DFT results

According to r2SCAN, a periodically ordered alloy containing 1 C_P per 8 P lattice sites in indium phosphide (InP) in F4̄3m (F4̄3m In₈P₇C cell, zero net charge, (111)[112̄] shear deformation with all other strains free to relax) has an In-P bond length (most elongated bond of this type) under a shear strain of 36.8% of 2.810 Å and an In-P bond length (most elongated bond of this type) under a shear strain of 38.5% of 2.847 Å.